Calculated properties

Crystal & Symmetry & System & Method & Remark & Result & experiment \\
\hline
BeTe & F-43m & (110) surface, 6.0 Å film & DFT (LDA) & - & electron affinity (EA) 4.62 eV & - \\
orthorhombic platinum monogermanide & - & (001) surface plane, 12.3 Å thick film & DFT (LDA) & doubtful & electronic DOS in a window of about ±0.2 eV centered on the Fermi energy 0.374 states/eV per atom & - \\
sinoite (disilicon dinitride oxide) & - & (110) surface plane, 18.8 Å thick film & DFT-PBEsol & - & average nearest-neighbor distance ⟨dNN⟩ 1.663 Å; extent of the slab's atomic coordinates along the surface normal 17.23 Å; minimum atomic pair distance r_min 1.608 Å & - \\
low quartz (silica) & - & (0001) surface plane, 10.9 Å thick film & DFT-PBEsol & - & ionization energy 8.35 eV & SiO2 (amorphous): ionisation energy = 9.4 eV \\
monoclinic Sb3GaSe4Te2 & No. 8 & 2D sheet, 2-layer-thick film & r2SCAN+D4 & doubtful & ionization energy 4.40 eV & - \\
trigonal Al3Ga3As2PSb3 & No. 157 & - & DFT-PBE & - & E_form -0.27 eV/atom & - \\
pyrite-type NiAs2 & Pa-3 & (001) surface, 11.6 Å film & DFT-PBE & - & WF 4.71 eV & - \\
monoclinic Ga3PAsSb & No. 8 & (010) surface plane, 4.1 Å thick film & DFT-PBEsol & - & specific surface energy 0.53 J/m² & - \\